## triclinic Hg₂AsI₂ (P1̄, No. 2), under 8 GPa pressure
M05 results
calculated band gap E_g: 2.1 eV

## hexagonal TaAuZn₄ (P6/mmm, No. 191)
rMS-RPBEl results
density of states N(E) averaged over approximately E_F ± 0.2 eV: 0.395 states/eV per atom

## α-osmium tetraphosphide
PBEsol results
remark: without LO-TO splitting
highest optical phonon frequency at Γ: 521 cm⁻¹

## hexagonal MoTaC₂ (P6₃/mmc, No. 194)
PET-OMat-S (machine-learned potential) results
wavenumber of the lowest-lying optical phonon at the Brillouin zone centre (negative if imaginary): 84.10 cm⁻¹

## tetragonal Cu₂Al (P4/nmm, No. 129)
r2SCAN results
mass density: 6.424 g cm⁻³
⟨d_NN⟩: 2.466 Å
a-axis lattice constant: 3.602 Å
c-axis lattice parameter: 6.140 Å
mean Al-site bond distance (CN = 9): 2.588 Å

## tetragonal K₅RbTe₂F₂ (I4/mmm, No. 139)
HSE06 results
calculated band gap E_g: 3.3 eV

## L12 trinickel silicide
RPA@r2SCAN results
ΔH_f: -0.4 eV atom⁻¹
experimental value: formation enthalpy -149 kJ/mol (298 K)

## monoclinic ordered Si₀.₅Ge₀.₃₇₅Sn₀.₁₂₅ (Cm, No. 8)
HSE06 results
remark: doubtful
calculated band gap E_g: 0.3 eV

## trigonal Sn₂S₂SeTe (P3m1, No. 156), with the lattice vectors of Ti₂S₂SeTe
r2SCAN+rVV10 results
remark: without LO-TO splitting
highest optical phonon frequency at Γ: 372 cm⁻¹

## Ca2AuP (Fm-3m), on the lattice of Ba2AuP
WC results
remark: doubtful: the gap is so narrow that the bands may be crossed or inverted
calculated band gap E_g: 0.1 eV

## tetragonal SrZn₂CdGa (I4mm, No. 107)
r2SCAN+SOC results
remark: doubtful: it includes the strain energy of another functional's geometry
ΔH_f: -0.3 eV atom⁻¹

## tetragonal RuRh₂Pt (I4̄m2, No. 119)
PET-OMat-S (machine-learned potential) results
bulk modulus B: 257 GPa

## monoclinic CdHgSTe (Cm, No. 8), shear strain of +3.6% between the [010] and [001] directions
Stillinger-Weber (force field) results
E_strain: 2.771 meV/atom
shear stress: 0.849 GPa

## monoclinic AuGa (P2₁/m, No. 11)
PBEsol results
mean Ga-site bond distance (CN = 6): 2.681 Å

## orthorhombic WCuAl (Fmmm, No. 69)
HSE06 results
ΔH_f: 0.1 eV atom⁻¹

## Mg4ScAg3 (Im-3m)
SevenNet-l3i5 (machine-learned potential) results
remark: doubtful: the cell and its end members may not have kept one structure
mixing energy relative to MgSc and MgAg in the Pm3̄m structure: 99.68 meV/atom